Simulation summary

orthorhombic Ta6Cr3Mn3C2 (space group Imm2) | PBE | formation energy: -0.32 eV per atom
trigonal MoO2 (space group P-3m1) | LDA | density of states within about 0.2 eV of the Fermi level: 0.553 states/eV per atom | mean Fermi velocity: 3.106 10⁵ m/s
Sr2ZnMoO6 (space group Fm-3m), at 7.5 GPa | PBE | lattice constant a: 7.886 Å | density: 5.857 g/cm³ | mean distance to the nearest neighbour: 2.095 Å | shortest distance from Mo to its first shell of neighbours: 1.905 Å | longest distance from Mo to its first shell of neighbours: 1.905 Å | change in volume: -4.843 %
TaSbS5 (space group I4mm) | MACE-MPA-0 (machine-learned potential) | formation energy: -0.11 eV per atom